We ran r2SCAN on the (1 1 4) surface plane of tetragonal Ga2 Pd5 Y1 (I4/mmm) (2 Pd termination above YPdGa2) and found that its WF is 4.42 eV.

When substitutional phosphorus on the silicon site in tetragonal Ag2 Be1 S4 Si1 (I-4) is calculated with r²SCAN with HSE06 band edges (remark: further charges may be stable), the number of unpaired electrons in the +1 charge state is 0.00, the number of unpaired electrons in the -1 charge state is 0.00, the number of unpaired electrons in the -2 charge state is 1 and the number of unpaired electrons in the -3 charge state is 0.00.

When substitutional calcium on the gallium site neighboring substitutional lithium on the gallium site in beta-Ga2O3 is calculated with HSE06 (remark: the host may rearrange around Ca_Ga–Li_Ga(+1)), the binding energy of the complex (Fermi level at the host's own trapped hole's level, > 0 is attractive) is 1.38 eV.

We ran r2SCAN on the (01-12) surface plane of tuite (Ca3(PO4)2) (O termination above Ca, O and P) and found that its surface energy σ is 0.96 J m-2.

When Zr on Bi's site in BiSnBS4 (P21) is calculated with DD-RSH-CAM, the trap level Et − Ev (3−/2−) is 2.20 eV and the trap depth Ec − Et (3−/2−) is 0.03 eV.

We ran r2SCAN on the (01-15) surface plane of rhombohedral Co2 Fe2 Ge1 (R-3m) (Co2 Fe2 Ge1 termination above Co2 Fe2 Ge1) and found that its perpendicular relaxation of the outermost cobalt atoms away from the slab's central plane is -0.07 Å, its perpendicular relaxation of the outermost iron atoms away from the slab's central plane is -0.03 Å and its perpendicular relaxation of the outermost germanium atoms away from the slab's central plane is 0.14 Å.

When lanthanum on the zirconium site in monoclinic La2 O7 Zr2 (C2/m) is calculated with r²SCAN with HSE06 band edges, the number of unpaired electrons in the +2 charge state is 1, the number of unpaired electrons in the +1 charge state is 0.00, the number of unpaired electrons in the 0 charge state is 1 and the number of unpaired electrons in the -1 charge state is 0.00.

When the (10-10) surface plane of trigonal Ba1 F6 Mn1 Zn1 (P312) (2 F termination above Mn, from the bulk band edges) is calculated with r²SCAN+U, the CBM depth below vacuum is 2.29 eV.

We ran r²SCAN+U+rVV10 on the (11-20) surface plane of hexagonal Cs1 I3 Mn1 (P6_3/mmc) (half a plane of I termination above CsMnI, from the bulk band edges) and found that its ionisation energy is 6.03 eV.

When the (1 0 3) surface plane of tetragonal Cl2 Cu3 O4 Sr2 (I4/mmm) (half a plane of Cu termination above O2Cl) is calculated with r2SCAN, the calculated surface band gap is 0.18 eV.

We ran r2SCAN on an isolated Y solute atom in CsCl-type TiRe (remark: it replaces Re) and found that its ΔH_sol at saturation is 2.17 eV, its solute relaxation volume is 11.1 Å³ per solute atom and its E_bind of the solute with its most strongly bound neighboring vacancy is 0.22 eV.

We ran r²SCAN with HSE06 band edges on substitutional lithium on the calcium site in orthorhombic Ca2 Hf1 O4 (Pbam) and found that its number of unpaired electrons in the +1 charge state is 0.00, its number of unpaired electrons in the 0 charge state is 1 and its number of unpaired electrons in the -1 charge state is 0.00.